Calculated properties

Formula; Symmetry; System; Method; Result
RhHg2; P4/mmm; neutral antisite Hg on the Rh sublattice (Hg_Rh), supercell size: 24 atoms; DFT-r2SCAN; electronic density of states near the Fermi level (within about 0.4 eV) 0.360 states/eV per atom
Hf8Ti8Al31Ga; R3m; -; DFT-r2SCAN; electronic density of states near the Fermi level (within about 0.4 eV) 0.370 states/eV per atom
V8W; I4/mmm; Mn replacing vanadium (Mn_V) (14-fold site), 1 of 24 replaced; DFT-PBEsol; electronic density of states near the Fermi level (within about 0.4 eV) 1.334 states/eV per atom
T2-Ta5B2Si; -; neutral antisite Si on the B sublattice (Si_B), supercell size: 32 atoms; DFT-HSE06; electronic density of states near the Fermi level (within about 0.4 eV) 0.220 states/eV per atom
Sr8Pt4Cu12PbAs15; I-4m2; -; rev-vdW-DF2; electronic density of states near the Fermi level (within about 0.4 eV) 0.376 states/eV per atom
HfMn3Pt12; P4/mmm; neutral vacant Pt site (Va_Pt) (site 3 of 5), supercell size: 32 atoms; DFT-r2SCAN; "electronic density of states near the Fermi level (within about 0.4 eV) 0.660 states/eV per atom; DOS spin polarization near EF 14.06 %; total spin moment per cell 27.31 μB; maximum site-projected spin moment 4.208 μB"
Ca2YCu2; P4/mbm; -; r2SCAN-L; electronic density of states near the Fermi level (within about 0.4 eV) 0.751 states/eV per atom
Ba2Pd4AuSb3; P-4m2; neutral vacant Sb site (Va_Sb) (5-fold site), supercell size: 30 atoms; DFT-PBEsol; electronic density of states near the Fermi level (within about 0.4 eV) 0.464 states/eV per atom
TiVO4; Pmma; -; DFT-PBEsol; "electronic density of states near the Fermi level (within about 0.4 eV) 0.410 states/eV per atom; DOS spin polarization near EF 81.12 %; maximum site-projected spin moment 0.819 μB"
VNi2Ga; Fm-3m; W substituting for V, 1 in 8; DFT-HSE06; electronic density of states near the Fermi level (within about 0.4 eV) 0.438 states/eV per atom
MnAl12; Im-3; Zn substituting for Mn, 1 in 4; r2SCAN+rVV10; electronic density of states near the Fermi level (within about 0.4 eV) 0.336 states/eV per atom
Zr4CN3; P4/mmm; S replacing C (S_C), 1 of 4 replaced; DFT-HSE06; electronic density of states near the Fermi level (within about 0.4 eV) 0.249 states/eV per atom
Nb5W2Mo5; C2/m; -; BEEF-vdW; electronic density of states near the Fermi level (within about 0.4 eV) 0.621 states/eV per atom
ordered Ta0.375Nb0.625; P4/mmm; neutral vacant Nb site (Va_Nb) (site 3 of 3), supercell size: 32 atoms; DFT-PBEsol; electronic density of states near the Fermi level (within about 0.4 eV) 1.329 states/eV per atom
TaS2; R-3m; O replacing S (O_S) (site 1 of 2), 1 of 16 replaced; HSE06+D3(BJ); electronic density of states near the Fermi level (within about 0.4 eV) 0.335 states/eV per atom
La2IrGe3; P6/mmm; Hf substituting for La (next to 12 Ge), 1 in 8; DFT-HSE06; electronic density of states near the Fermi level (within about 0.4 eV) 0.330 states/eV per atom